1T-hafnium diselenide (No. 164), +1.8% shear, axes [1-100] and [11-20] / HSE / computed bandgap energy 1.08 eV; vs measured: unstrained HfSe2 (P-3m1): band gap = 1.1 eV
cubic MgNi2Al (No. 225) / HSE / computed bandgap energy 0.00 eV
cubic ZrZnNi4 (No. 216), pressure: 2.5 GPa / GGA-PBEsol / atomic volume 12.3 Å^3/atom
matlockite-type BaFCl / PET-MAD-S 1.6 (machine-learned potential) / softest optical mode frequency at q = 0 (negative if unstable) 80.61 cm⁻¹
LiZrSe2 (P-3m1) / PET-OMAD-S (machine-learned potential) / atomic volume 19.4 Å^3/atom
FeIr2Al3 (P4/mmm) / HISS / softest optical mode frequency at q = 0 (negative if unstable) 105.0 cm⁻¹
monoclinic K2CaPbO4 (No. 10) / GGA-PBEsol / CBM effective mass 0.35 m0
cubic K2SiH6 (Fm-3m) / PET-OMAD-S (machine-learned potential) / Hill shear modulus 11.35 GPa / Young's modulus (Voigt–Reuss–Hill average) 28.40 GPa / single-crystal elastic constant C11 32.86 GPa / single-crystal elastic constant C12 12.04 GPa / single-crystal elastic constant C44 12.03 GPa / Poisson's ratio (Voigt–Reuss–Hill average) 0.251
triclinic KNaI2Cl4 (No. 2) / HSE (remark: doubtful: it includes the strain energy of another functional's geometry) / alloy formation enthalpy from the C2/c parent compounds KICl2 and NaICl2 2.879 meV per atom
NaIn2Cl3 (C2/m) / GGA-PBEsol / static dielectric constant ε_0 25.4
rhombohedral MgSnCl6 (No. 148) / GGA-PBEsol / CBM effective mass 0.64 m0
cubic Nb4Rh4Sn3Sb (No. 215), ε_biax = -1% in the (111) plane / r²SCAN+SOC / computed bandgap energy 0.00 eV
monoclinic CsRb2InCl4 (No. 10) / HSE / E_form -1.74 eV atom⁻¹
monoclinic Zr3Te4Se2 (No. 8) / MN15-L / density of states within about 0.4 eV of the Fermi energy 0.228 states/eV per atom
cubic calcium fluoride, uniaxial [110] strain of +1% / HSE / computed bandgap energy 9.41 eV; vs measured: unstrained CaF2 (Fm-3m): band gap = 12.1 eV
monoclinic PdTeSe (No. 11) / optB86b-vdW / atomic volume 22.2 Å^3/atom